With HSE06 hybrid DFT, we obtain for a Si_O center (6-fold site) in trigonal Ba3SrNb2O9 in P-3m1 (substitution level 1/18) a theoretical energy separation between the highest filled and lowest empty states of 0.000 eV.